Simulation summary

formula	symmetry	theory	average volume per atom [Å^3/atom]
ZrWB2	Amm2	r2SCAN	11.7
Pb3SbCl3	P21/m, monoclinic	r²SCAN+rVV10	32.3
Ca2Ni3RhSb4	P-4m2	r2SCAN	20.1
Ga4Sr3	Immm, orthorhombic	r2SCAN	28.8
TlCd2SbO6	R3	r2SCAN	13.1
BaSeCl	Immm	r²SCAN+rVV10	33.3
Pb2TlLiCl6	R3, rhombohedral	r²SCAN+rVV10	29.1
Ni2Ca3Ge4	C2/m, monoclinic	r2SCAN	19.6
Ba6RhN2I3	C2/m	r²SCAN+rVV10	32.9
RhCr2C	R3m, rhombohedral	r2SCAN	10.9
ordered Ba0.25Sr0.75	P4/mmm, tetragonal	r2SCAN	57.8
NbCs3H8	Cm, monoclinic	r2SCAN	18.4